{"compound": "amorphous InGaZnO4 of low density (4.75 g/cm³)", "system": "O atom (bonded to 1 In and 2 Zn at 1.88 to 2.01 Å), defect-free, quenched sample 2", "method": "r2SCAN with semicore states", "remark": "such values missed their lab check; a learned potential made the glass", "nuclear quadrupole coupling constant C_Q of ¹⁷O [MHz]": 5.12}